[DFT (r2SCAN)] InP (F-43m), Ni on In's site at the P core of the Lomer edge dislocation, Burgers vector 1/2⟨110⟩, line along ⟨110⟩, glide plane (001), core structure: 5/7 ring, one defect per 16.7 Å of line (remark: not checked against measurements; the crystal between the cell's cores is strongly sheared): charge transition level ε(0/-1) in the bulk, relative to the VBM = 0.40 eV
[DFT (r2SCAN)] SiC (silicon carbide) (P63mc), P on Si's site at the Si core of the basal 90° Shockley partial, 4H polytype, Burgers vector 1/3⟨1-100⟩, line along ⟨11-20⟩, glide plane (0001), core structure: glide set, with the single-period reconstruction, one defect per 12.3 Å of line (remark: not checked against measurements): ε(+1/0) − E_VBM,bulk at the core = 1.41 eV, ε(0/-1) − E_VBM,bulk at the core = 1.66 eV